First-principles data

V$_{5}$Si$_{3}$ contact to SiGe(001)
functional: r2SCAN meta-GGA
energy per unit interface area: 1.71 J/m^2

NbSi$_{2}$ contact to InGaAs$_{2}$(001)
functional: r2SCAN meta-GGA
energy per unit interface area: 1.44 J/m^2

Cr$_{3}$Si contact to Ge(001)
functional: r2SCAN meta-GGA
energy per unit interface area: 2.26 J/m^2

HfGe$_{2}$ contact to Ga$_{2}$AsSb(001)
functional: r2SCAN meta-GGA
energy per unit interface area: -0.0175 J/m^2

Lu contact to Si(111)
functional: r2SCAN meta-GGA
energy per unit interface area: -1.78 J/m^2

Ir contact to CdS(0001)
functional: r2SCAN meta-GGA
energy per unit interface area: 1.46 J/m^2

Cu on Si(111)
functional: r2SCAN meta-GGA
energy per unit interface area: 0.695 J/m^2

Os contact to BAs(001)
functional: r2SCAN meta-GGA
energy per unit interface area: 1.73 J/m^2